DFT-PBE gives a two-dimensional (2D) nanosheet of MoTeSe an E_vac − E_F of 4.3 eV. PBE+SOC gives a sheet of Hf3TiSe4Te4 (remark: doubtful) an E_vac − E_F of 4.8 eV. DFT (LDA) gives a two-dimensional (2D) nanosheet of TiSnSe4 (biaxially strained in plane by +1.5%) an E_vac − E_F of 5.9 eV. DFT-PBEsol gives a two-dimensional (2D) nanosheet of SnSSe (at the lattice parameters of WSSe) an E_vac − E_F of 5.1 eV. DFT-PBE gives a two-dimensional (2D) nanosheet of ZrSnS2Se2 an E_vac − E_F of 6.0 eV. DFT-PBE predicts that a two-dimensional (2D) nanosheet of NbWSe4 has an E_vac − E_F of 5.4 eV. DFT-r2SCAN predicts that a sheet of WMoTe4 (-1% uniaxial strain along a shortest lattice vector) has an E_vac − E_F of 4.6 eV. DFT (LDA) predicts that a two-dimensional (2D) nanosheet of Sc2SeTe2 (remark: doubtful) has an E_vac − E_F of 5.3 eV. DFT (LDA) predicts that a two-dimensional (2D) nanosheet of HfSTe (biaxially strained in plane by +1%) (remark: doubtful) has an E_vac − E_F of 4.9 eV. rev-vdW-DF2 predicts that a two-dimensional (2D) nanosheet of SnZrS2Te2 (biaxially strained in plane by +1.5%) (remark: doubtful) has an E_vac − E_F of 4.6 eV. HSE03 gives a sheet of Sn4Se3STe4 (-1% biaxial strain in its plane) (remark: doubtful) an E_vac − E_F of 5.7 eV. DFT-PBE gives a two-dimensional (2D) nanosheet of carbon (ε_yy = +4.8%, other strain components zero, y in-plane and ⊥ shortest lattice vector) (remark: doubtful) an E_vac − E_F of 4.4 eV. DFT-PBEsol predicts that a two-dimensional (2D) nanosheet of TiSnSe2Te2 has an E_vac − E_F of 5.2 eV. DFT-PBEsol gives a two-dimensional (2D) nanosheet of NbWS2Se2 (remark: doubtful) an E_vac − E_F of 5.4 eV. DFT-PBE predicts that a two-dimensional (2D) nanosheet of titanous chloride has an E_vac − E_F of 5.2 eV. DFT-PBEsol gives a two-dimensional (2D) nanosheet of CoSb2Se4 an E_vac − E_F of 4.5 eV. DFT-PBEsol gives a two-dimensional (2D) nanosheet of Ta4WS10 an E_vac − E_F of 5.9 eV. DFT-PBEsol gives a two-dimensional (2D) nanosheet of TaWSe4 (uniaxial strain ε_yy = +0.5%, y in-plane and ⊥ shortest lattice vector) an E_vac − E_F of 5.4 eV. DFT-PBEsol predicts that a two-dimensional (2D) nanosheet of PdNb2Te6 has an E_vac − E_F of 4.6 eV. AM05 predicts that a two-dimensional (2D) nanosheet of SrZrTe6 (biaxially strained in plane by -0.75%) (remark: doubtful) has an E_vac − E_F of 4.3 eV. DFT (LDA) predicts that a sheet of SnS2 (on the lattice of WS2) has an E_vac − E_F of 5.5 eV. DFT-PBE gives a two-dimensional (2D) nanosheet of niobium(IV) selenide (biaxially strained in plane by +2.4%) an E_vac − E_F of 5.6 eV. DFT-PBEsol predicts that a two-dimensional (2D) nanosheet of Hf3VSe8 (biaxially strained in plane by +1.6%) (remark: doubtful) has an E_vac − E_F of 5.3 eV. DFT-r2SCAN predicts that a two-dimensional (2D) nanosheet of In2Sb2SeS2Te3 has an E_vac − E_F of 5.3 eV. DFT-PBEsol gives a sheet of NiO (on the lattice of SnO) an E_vac − E_F of 5.0 eV. DFT-PBEsol gives a sheet of NbOS (remark: doubtful) an E_vac − E_F of 6.0 eV. DFT-PBE gives a sheet of MoSSe an E_vac − E_F of 4.8 eV. DFT-PBE predicts that a two-dimensional (2D) nanosheet of VHfPTe2 has an E_vac − E_F of 4.8 eV. DFT-r2SCAN predicts that a two-dimensional (2D) nanosheet of ordered SnS0.5Se1.5 (at the lattice parameters of W2SSe3) (remark: doubtful: a control may not isolate what it is meant to, or may not be quite as described) has an E_vac − E_F of 6.0 eV. DFT-PBEsol gives a two-dimensional (2D) nanosheet of SnNb2S6 an E_vac − E_F of 5.6 eV. PBE+D3 predicts that a two-dimensional (2D) nanosheet of cupric telluride (biaxially strained in plane by +0.5%) has an E_vac − E_F of 4.4 eV. PW91+SOC gives a two-dimensional (2D) nanosheet of MoReS4 (biaxially strained in plane by +1.6%) an E_vac − E_F of 4.5 eV.